| Formula | Symmetry | System | Functional | Remark | Result |
|---|---|---|---|---|---|
| diamond cubic silicon | - | Ni–In defect pair (Ni_i–In_Si), charge 0, spin 1/2, about Cs symmetry, nucleus: Si with 3 Si at 2.33 to 2.35 Å, 1 Ni at 2.35 Å and 1 In at 2.68 Å, 2.35 Å from the atom with the most spin, mean of 2 alike | PBEsol on HSE06 geometries | the isotropic part lacks core polarization | ²⁹Si isotropic hyperfine coupling constant -8.45 MHz; ²⁹Si anisotropic hyperfine parameter b (with A∥ = a + 2b) -10.7 MHz |
| gas-phase dissociation W(CO)5(CNMe)⁻ (in loosely held pieces) → W(CO)4(CNMe)⁻ + CO | - | CNMe: methyl isocyanide | ωB97M-V//ωB97X-D3(BJ) | not checked against measurements | dissociation energy D_0 0.59 eV |
| reaction of the HF2⁻ anion with GaCl2(H2O)–OGa(OH)2(H2O) (model compound for Ga2O3) that cleaves the Ga–O linkage in water | - | explicit solvation by 3 further H2O, 1 mol dm⁻³ etchant, mechanism in which the metal first coordinates the new ligand | LC-ωPBE-D3(BJ)/SMD//B3LYP-D4 | this method missed its lab check; the change with temperature is unreliable; another path, with a much lower barrier, may be taken instead; the metal has fewer neighbors than in many solids, so may react far more easily than its film; the metal may hold too few waters; ωB97M-V's barriers on metals are below measured ones; forms with a further bridge, which can be much lower, were left out | log10 k (Eyring, per bond, k in s⁻¹, 80 °C, 1 M etchant) 7.2 |
| a-In-Si-Zn-O (In:Si:Zn = 3:1:2) containing an H_i defect | - | N = 145 atoms, sample 3 | r2SCAN | a learned potential made the glass; not checked against measurements | all-O-site mean energy relative to the global minimum found, q = +1 0.87 eV; energy standard deviation across all O sites, charge +1 0.42 eV |
| non-crystalline In–Ga–Zn oxide with [In]:[Ga]:[Zn] = 5:1:6 | - | Zn atom (bonded to 4 O; 3.76 Å from the defect) at an O vacancy holding one H (charge -1; as H on metal; the missing O was bonded to 2 In and 2 Zn; nearest metals Zn at 1.8 Å, In at 1.9 Å, In at 1.9 Å, Zn at 2.5 Å and Zn at 3.1 Å) | HSE06 on r²SCAN geometries | such values missed their lab check; a learned potential made the glass; the structure isn't a minimum in HSE06; metals trap two of the electrons, and in HSE06 such forms are almost never as stable as charge +1 | ⁶⁷Zn quadrupole coupling C_Q (eQV_zz/h) 21.4 MHz |
| W/o-ZrO2/W stack in short circuit ((001)-oriented Pca2_1 film, (110)-oriented metal) | - | 8 cation planes thick, bcc W strained to fit the film, abrupt single-domain model, polarization counted from cubic fluorite, with 1 O removed for each outermost cation at its top interface, at the bottom electrode | TASK on r²SCAN+rVV10 geometries | the same calculation in r2SCAN+rVV10 missed its lab check; includes any change in the interface's bonding | switching-induced shift of the electron injection barrier (P away from minus toward the electrode) -0.60 eV |
| MgO | Fm-3m | B on Mg's site next to Ga on Mg's site, charge 0, atom: Ga with 4 O at 1.87 to 2.42 Å and 1 B at 1.91 Å, part of the defect | PBEsol ΔSCF on r²SCAN geometries | such values missed their lab check, which had only other elements | Ga 2p core-level binding energy shift relative to substitutional Ga on the Mg site in charge state +1 -0.90 eV |
| interstitial C at the Σ5 (310)[001] symmetric tilt grain boundary in bcc Mo | - | one C per 0.31 nm² of grain boundary, 0 K tensile test along the boundary normal without Poisson contraction, 52-site bicrystal, smallest width 5.2 Å, boundary separation 13 Å, strain referenced to the pristine bicrystal length, tensile positive | r2SCAN | - | σ_n at ε = 0% -3.3 GPa; σ_n at ε = 3% 9.4 GPa; σ_n at ε = 6% 19.6 GPa; σ_n at ε = 9% 27.4 GPa; σ_n at ε = 12% 32.7 GPa; σ_n at ε = 12.75% 33.6 GPa |